crystal  symmetry  case  method  remark  result  experiment
diamond (C)  -  point defect Li_C, charge +1, 2 unpaired electrons, Li relaxed off the site, no free-carrier scattering, 1e20 defects/cm³, 300 K, relaxation-time approximation  PBEsol (partly with r2SCAN force constants) + T-matrix and Boltzmann transport  the same calculation in r2SCAN missed its lab check on dopants that give free carriers; leaves out scattering by the defect's spin or reorientation; from a small supercell, whose images affect the defect strongly; rough, as a distortion around the defect is nearly unstable  phonon frequency f_50 at 50% of the accumulated κph 5.3 THz; phonon mean-free-path threshold below which 50% of heat conduction occurs 1600 nm  -
Pt2CuAl  P4/mmm, #123  r2SCAN structure  r2SCAN + Boltzmann transport with a constant mean free path  this method missed its lab check  ordinary low-field Hall coefficient RH for B ∥ a at 295 K (negative for electrons) 3.45 ×10⁻¹⁰ m³/C; RH (ordinary, B → 0, B ∥ c, T = 295 K, negative if electron-like) 9.46 ×10⁻¹⁰ m³/C; orientationally averaged weak-field ordinary Hall coefficient at 295 K 5.46 ×10⁻¹⁰ m³/C  -
AlN  P63mc, #186  N primary knock-on atom (PKA), wurtzite structure, bonded to 4 Al, 192-atom cell at 0 K, kicked about 3° off [0001], 69° from pointing at a bonded neighbour, on a line that passes 0.2 Å from the Al atom 3.1 Å ahead, one trajectory after a recoil of 74 eV  r2SCAN molecular dynamics  -  number of surviving Al vacancies 0.00; number of surviving N vacancies 1; residual misplaced atom count (interstitial, shifted or anti-site) 2; number of same-species replacements 0.00; final displacement of the primary knock-on atom 3.6 angstrom  -
amorphous Al2O3 on amorphous SiO2  -  O atom (bonded to 2 Si at 1.67 to 1.81 Å and 1 Al at 1.89 Å; 4.6 Å from the defect's centre; 0.5 Å into the amorphous Al2O3 from the interface) at an O vacancy (charge +2; 1.7 Å into the amorphous SiO2 from the interface) in a stack  HSE06 ΔSCF  atoms' shifts narrowly missed their lab check; one small model of the interface; atoms move off their sites; not converged with the cell's size  change in the same atom's O 1s binding energy on introducing the defect 3.84 eV  -
methylated a-SiO2 representing SiOCH, with surface densities of 2.8 nm⁻² for Si-CH3 and 1.4 nm⁻² for OH  -  reaction O-H* + Hf(NMe2)4 → O-Hf(NMe2)3* + HNMe2 (Hf(NMe2)4 = tetrakis(dimethylamido)hafnium) at a full inhibitor layer of bis(dimethylamino)dimethylsilane (bound by SiMe2(NMe2)2 + H* → SiC4H12N* + C2H7N; 0.7 per nm²), 1.45 nm² cell, gas at 10 Pa  transition-state theory on ωB97M-V//r2SCAN+rVV10  not checked against measurements; one patch of a glass that a learned potential made; the slab may have a lower form; with estimated vibrations  Arrhenius activation energy for product desorption into the gas phase at 250 °C 0.76 eV; common logarithm of k_des in s⁻¹ for the volatile product at 250 °C 10.4  -
beta-Si3N4  -  point defect Zr_Si, neutral, averaged over directions  r2SCAN + T-matrix and Boltzmann transport  this method missed its lab check; may not be converged in the phonon mesh; this method makes the pure crystal's conductivity far too high; a defect's relative effect may be much too large  threshold defect concentration (10% decrease in lattice thermal conductivity κ_lat, 300 K) 2.2e+18 cm^-3; threshold defect concentration (50% decrease in lattice thermal conductivity κ_lat, 300 K) 3.5e+19 cm^-3  -
CH3CH(CH3)NC(CH3)O + O → CH3C(CH3)NC(CH3)O + OH reaction with all species adsorbed on Cu(111)  -  -  harmonic transition-state theory on rev-vdW-DF2  this method missed its lab check on barriers  log₁₀(k1/s⁻¹), forward step, per site with θ = 1 for each adsorbed reactant, T = 200 °C 4.7; log₁₀(k1/s⁻¹), forward step, per site with θ = 1 for each adsorbed reactant, T = 300 °C 6.1; log₁₀(k1/s⁻¹), forward step, per site with θ = 1 for each adsorbed reactant, T = 400 °C 7.1; log10 kb (s⁻¹ per site, unit coverages) at 300 °C 8.4  -
molybdenum (110) surface, bare before adsorption, with 14.3 × 10¹⁴ S atoms/cm² adsorbed  -  0.84 nm² cell  r2SCAN+rVV10  a rebuilt layer, which a real surface needn't reach  q_S from Bader charge analysis, averaged over added S with 4 Mo in the first coordination shell -0.75 e; mean S-Mo bond length for added S bonded to 4 Mo 2.485 angstrom  -
glassy InGaZnO4  -  O atom (neighbours Ga at 1.91 Å (which has 5 O), Zn at 2.01 Å (4 O), In at 2.17 Å (5 O), In at 2.21 Å (5 O); 2.6 Å from the defect) at an O vacancy (charge +2; the missing O was bonded to 2 In, 1 Ga and 1 Zn; nearest metals In at 2.3 Å, Zn at 2.4 Å, In at 2.5 Å, Ga at 2.8 Å and Zn at 3.3 Å), 1 eV broadening, energy scale calibrated to ZnO's measured peak  r2SCAN with a full core hole  such values missed their lab check; a learned potential made the glass  rising-edge energy at 0.25 Mb in the O K-edge absorption spectrum 532.39 eV; center of gravity of the O K-edge absorption from 528 to 548 eV 538.43 eV; O K-edge NEXAFS peak position (1st of 2) 535.3 eV; O K-edge XAS peak position (peak 2 of 2) 539.1 eV  -
gas-phase reaction Mo(CO)5 + Si(OH)(OSiH3)3 → MoH(OSi(OSiH3)3)(CO)5  -  second reactant: a molecular model of a lone silanol; surface modeled: silica  transition-state theory with Eckart tunneling on ωB97M-V//ωB97X-D3(BJ)  not checked against measurements  high-pressure-limit log₁₀(reaction efficiency per collision) at 100 °C -15.3; high-pressure-limit log₁₀(reaction efficiency per collision) at 200 °C -13.6; high-pressure-limit log₁₀(reaction efficiency per collision) at 300 °C -12.5; high-pressure-limit log₁₀(reaction efficiency per collision) at 400 °C -11.7  -
gas-phase reaction Ru(allyl)2(CO)2 + NH3 → Ru(allyl)(NH2)(CO)2 + propene  -  -  transition-state theory on ωB97M-V//PBE0-D3(BJ)  not checked against measurements; the saddle lies below the separated products; the barrier from the reactants' complex may be much higher  log10(k′/s⁻¹), with k′ the pseudo-first-order rate constant at 100 Pa co-reactant and 200 °C -6.8; log10(k′/s⁻¹), with k′ the pseudo-first-order rate constant at 100 Pa co-reactant and 300 °C -5.2; log10(k′/s⁻¹), with k′ the pseudo-first-order rate constant at 100 Pa co-reactant and 400 °C -4.1  -
bond cleavage in Ta(NH2)Br* yielding Ta(NH2)* + Br* on ε-TaN(10-11) terminated by N atoms  -  -  harmonic transition-state theory on r2SCAN+rVV10//rev-vdW-DF2  the same calculation in rev-vdW-DF2 missed its lab check on barriers  log10(kf/s⁻¹) at 200 °C 7.1; log10(kf/s⁻¹) at 300 °C 8.2; log10(kf/s⁻¹) at 400 °C 9.0; log10 kb (s⁻¹ per site, unit coverages) at 300 °C 9.6  -
the reaction Mo(N(CH3)2)(NH2)* → Mo(NH2)* + N(CH3)2* on Mo/N-terminated β-Mo2N(001)  -  -  r2SCAN+rVV10//rev-vdW-DF2  the same calculation in rev-vdW-DF2 missed its lab check; the saddle has no imaginary mode on a rigid slab; an earlier saddle may be higher  forward barrier Ea,fwd, referenced to the adsorbed reactant 1.25 eV  -
asymmetric 56° (-7 -3 2)/(-3 -1 6) GB in θ-phase CuAl2  -  -  RPBE  not checked against measurements  GBE 0.36 J m⁻²  -
wurtzite Al0.67Sc0.33N with B on 8.33% of the cation sites  -  (0001) film at -1% biaxial strain, one quasi-random Al28Sc16B4N48 cell  r2SCAN+rVV10  not checked against measurements  static relative permittivity εr normal to c at constant strain 10.03; ε∥(0) for E ∥ c at fixed strain 15.90  -
single Fe atom on suspended 1H-MoS2 monolayer with a 21.8° 5-7 tilt grain boundary having S-S bonds  -  -  HSE06+rVV10 on r2SCAN+rVV10 geometries  the same calculation in r2SCAN+rVV10 missed its lab check  depth of the deepest binding site below the free-atom energy (positive if bound) 4.80 eV; transition-state energy relative to the isolated atom, for passage through the sheet -3.87 eV; energy relative to an adatom on the pristine sheet at its deepest site -3.76 eV; saddle-point energy for permeation through the sheet, relative to an adatom on the pristine sheet -2.84 eV  -
the reaction CH3CO* → CH3C* + O* on W(110)  -  -  rev-vdW-DF2  not checked against measurements  surface reaction energy ΔE, each adsorbate in its own cell -1.81 eV  -
5-layer stack of BN in Ab Ba Ac Ba Ab stacking  -  sites lettered from the bottom, anions in capitals  HSE06 on r2SCAN+rVV10 geometries  not checked against measurements  highest valence-band energy minus the top-side vacuum energy, at 0.95 of the way from the Γ point to the K point -6.625 eV; VBM weight on layer 1 from the bottom 31 %; VBM weight on layer 2 from the bottom 19 %; VBM weight on layer 3 from the bottom 0.00 %; VBM weight on layer 4 from the bottom 19 %; VBM weight on layer 5 from the bottom 31 %  -
(-111)-oriented monoclinic HfO2 after surface hydroxylation (2.3 × 10¹⁴ terminal and 2.3 × 10¹⁴ bridging OH groups/cm²)  -  surface O atom (bonded to 3 Hf, and to Hf of the adsorbate; 1.3 Å below the adsorbate-free surface's top heavy atom) beside the adsorbed product of the step O-H* + Hf(OMe)4 → O-Hf(OMe)3* + MeOH, coverage 0.76 per nm²  r2SCAN+rVV10  the product may have lower forms  length of the shortest oxygen–hafnium bond 2.21 angstrom; longest O–Hf bond 2.27 angstrom; O(surface)-Hf(adsorbate) bond distance 2.13 angstrom  -
zinc-blende GaAs  F-43m, #216  La_i diffusion, path: the lowest for long-range travel, charge +3  r²SCAN  this method missed its lab check  lowest principal value of the elastic dipole difference, saddle point minus orientation-averaged ground state (positive = expansive) -4.7 eV; middle principal value of the elastic dipole difference between the transition state and the orientational average of the ground state, positive for expansion 4.4 eV; largest principal value of the saddle-point elastic dipole tensor relative to the orientationally averaged ground-state dipole tensor (positive for lattice expansion) 5.1 eV  -
N2H4 + O → NH2NH + OH reaction with all species adsorbed on Ru(0001)  -  -  optB88-vdW//rev-vdW-DF2  the same calculation in rev-vdW-DF2 missed its lab check  activation energy relative to the separately adsorbed reactants 0.59 eV  -
wurtzite GaN  -  point defect Be_Ga, net spin 1 μB at charge 0 and 0 μB at charge -1  HSE06  this level is far from its measurements  (0/-1) acceptor level above the valence band 0.42 eV; (0/-1) acceptor level below the conduction band 2.80 eV  GaN (wurtzite, P63mc): defect level above the valence band 250 meV (for Be, acceptor, Ga site)
α-Al2O3  -  point defect Sb_Al, charge -2, Sb relaxed off the site, no free-carrier scattering, 1e20 defects/cm³, averaged over directions  r2SCAN + T-matrix and Boltzmann transport  this method missed its lab check on dopants that give free carriers; the defect's scattering is probably a little low; may not be converged in the phonon mesh; the change in the bonds probably reaches beyond the atoms calculated  lattice thermal conductivity κL at room temperature including only the force-constant perturbation of the defect 27.5 W/(m K)  -
near-interface Si dangling bond with three O neighbours in SiO2/Si(001) (model 3)  -  3.6 Å into the amorphous SiO2 from interface 2, total charge 0, reaction: Si• + HCl → Si-Cl + H  r2SCAN+rVV10  one path at one site in one model; the released atom ends up bonded, not free; not checked against measurements  forward energy barrier 0.39 eV  -
(111)-oriented polar orthorhombic Hf0.5Zr0.5O2 (space group Pca2_1) between short-circuited (0001)-oriented ruthenium electrodes  -  6 cation planes thick, ordered alloy, hcp Ru strained to fit the film, abrupt single-domain model, polarization counted from cubic fluorite, with La in place of all the outermost cations and 1/2 O removed for each outermost cation at its top interface, polarized toward the top interface, planes counted from the interface that the polarization points away from  r2SCAN+rVV10  not checked against measurements  layer-projected DOS at the Fermi energy, cation layer 1 0.088 per eV per cation; layer-projected DOS at the Fermi energy, cation layer 2 0.0052 per eV per cation; layer-projected DOS at the Fermi energy, cation layer 3 0.00025 per eV per cation; layer-projected DOS at the Fermi energy, cation layer 4 0.00018 per eV per cation; layer-projected DOS at the Fermi energy, cation layer 5 0.0023 per eV per cation; layer-projected DOS at the Fermi energy, cation layer 6 0.092 per eV per cation  -
the gas-phase dissociation Hf(NMe2)3(OiPr) → Hf(NMe2)2(OiPr) + NMe2  -  -  PBE0-D3(BJ)//ωB97X-D3(BJ)  not checked against measurements  BDE at 0 K 3.91 eV  -
a-MoO3 surface (4.1 OH nm⁻²) representing the native oxide of molybdenum  -  reaction Ru(C6H6)(chd) → C12H13Ru* + H* (by C-H scission; Ru(C6H6)(chd) = (benzene)(1,3-cyclohexadiene)ruthenium), 1.46 nm² cell  optB88-vdW//r2SCAN+rVV10  r2SCAN+rVV10 missed its lab check on barriers; a lower path may exist; its electronic state is in doubt; one patch of a glass that a learned potential made  energy barrier with respect to the adsorbed state 1.66 eV; apparent activation energy relative to the separated reactants -0.26 eV  -
Al3Sc  Pm-3m, #221  superlattice intrinsic stacking fault on the (111) plane, with a shift of 1/3[-1-12], under 3% tensile strain along the plane's normal, counting the work against that constant stress  r²SCAN  this method missed its lab check  fault energy per unit area 251 mJ/m²  -
a-HfO2 between two TiN(001) contacts (5.2 extra O/nm²)  -  O atom (bonded to 2 Ti at 1.85 to 2.08 Å and 1 Hf at 2.06 Å; 2.4 Å from the defect's centre; 1.5 Å outside the electrode's outer plane) at interstitial F (2.5 Å into the amorphous HfO2 from the electrode's outer plane) in a stack  r²SCAN  one small model of the interface; the stack has a lower, rebuilt form; includes a wider rearrangement of the stack; atoms move off their sites  ground-state net Bader charge on the oxygen atom -1.16 e  -
a free-standing (101) film of 2 cation layers cut from tetragonal (P42/nmc) ZrO2  -  indexed on a 3.6 × 3.6 × 5.2 Å cell, with 4 H2O taken up on each face per 45 Å² cell  r2SCAN+rVV10  not checked against measurements  effective coordination number in cation layer 1 from the surface, averaged over both faces 5.9  -
thermal ALD of Rh on Rh(111) from [RhCl(PF3)2]2, then AlH3(N(CH3)3)  -  doses: 10 Pa for 2 s then 100 Pa for 10 s, with 5 s purges  a mean-field microkinetic model on r2SCAN+rVV10//rev-vdW-DF2 (worse than guessing on published processes)  this model missed its lab check; saturation is unsure, as dense layers rebuild the surface; the slab's lower magnetic state isn't used; self-limited growth, with solid C favoured  net Rh loading per cycle at T = 100 °C 0.41 atoms/nm²  -
N_i in an a-SiO2 stack between TiN(001) electrodes with 1.7 O/nm² in excess  -  2.0 Å from the electrode's outer plane at interface 1, 8.6×10¹³ per cm²  HSE06  one site in one model; not checked against measurements  ΔEf at the gate-electrode Fermi level, N2 molecules as reference 0.30 eV  -